r2SCAN-L predicts that Li2O (Pnma) (-0.75% uniaxial strain along [001]) (remark: doubtful: the differences between the cells may be largely numerical noise or rounding) has a mean electron effective mass of 0.81 electron masses.
mTASK predicts that Sc₂NbSbO₈ (Cmmm) (lattice parameters set to Sc₂BiSbO₈ values) has a mean electron effective mass of 0.90 electron masses.
optPBE-vdW gives GeP₂O₆F₂ (P3̄) (lattice parameters set to SnP₂O₆F₂ values) a mean electron effective mass of 0.86 electron masses.
LDA predicts that C₆H₅NO₃ (P2₁/m) (at 4 GPa) has a mean electron effective mass of 1.56 electron masses.
LAK gives MgScNO (Pbcm) (at 3 GPa) a mean electron effective mass of 0.69 electron masses.
r²SCAN predicts that Ag₂HfSeO₆ (Fm3̄m) has a mean electron effective mass of 0.47 electron masses.
r2SCAN+D3(BJ) gives Sr₂MoCdO₆ (Fm3̄m) (lattice parameters set to Sr₂UCdO₆ values) a mean electron effective mass of 1.98 electron masses.
GGA-PBEsol predicts that Si₂PN₃ (P2₁) has a mean electron effective mass of 0.52 electron masses.
r²SCAN gives Ta₂O₅ (C2/m) (biaxially strained by -2.25% in the (010) plane) a mean electron effective mass of 0.70 electron masses.
WC gives SrCaSnPbTe₄ (P2/m) a mean electron effective mass of 0.18 electron masses.
r²SCAN predicts that PbMg₄S₃Se₂ (Imm2) (lattice parameters set to PbCd₄S₃Se₂ values) has a mean electron effective mass of 1.38 electron masses.
PBEsol+SOC predicts that MgTl₂SiTeSe₃ (Cm) has a mean electron effective mass of 0.28 electron masses.
r²SCAN predicts that LaYO₃ (R3̄) (biaxially strained by -0.75% in the (112̄0) plane) has a mean electron effective mass of 0.65 electron masses.
r²SCAN gives Cu2InAlS2Se2 (P1) a mean electron effective mass of 0.15 electron masses.
r2SCAN+D3(BJ) predicts that C₄H₅N₃O₅ (P1̄) (remark: doubtful) has a mean electron effective mass of 4.85 electron masses.
PBEsol+D3(BJ) gives rock-salt ZnO (Fm-3m) (-0.5% uniaxial strain along [111]) a mean electron effective mass of 0.19 electron masses. When unstrained ZnO (P63mc) is measured, the electron mass is 0.26 m_e (average over directions if wurtzite).
rSCAN gives Li₄HF₃ (Pm3̄m) (-0.75% strain applied along the [111] axis) a mean electron effective mass of 1.23 electron masses.
rVV10 gives Ge2Sn2Se3Te (Amm2) a mean electron effective mass of 0.26 electron masses.
SOGGA predicts that Cd₂TeSO₈ (P4̄m2) (at 0.5 GPa) (remark: doubtful: the cell may not be fully relaxed) has a mean electron effective mass of 0.48 electron masses.
r2SCAN+rVV10 predicts that r-BN has a mean electron effective mass of 0.49 electron masses.
HSE predicts that LaAgF₄ (P4/mmm) has a mean electron effective mass of 0.58 electron masses.
MGGAC predicts that thortveitite-type Sc₂Si₂O₇ (at 3 GPa) has a mean electron effective mass of 1.87 electron masses.
GGA-PBEsol gives KBiHfTiO₆ (F4̄3m) (remark: doubtful) a mean electron effective mass of 0.28 electron masses.
r²SCAN predicts that Cs₂Hg₂Br₂I₃Cl (Pm) (+1.6% [001] uniaxial strain, lateral dimensions fixed) (remark: doubtful: the cell may not be fully relaxed) has a mean electron effective mass of 0.59 electron masses.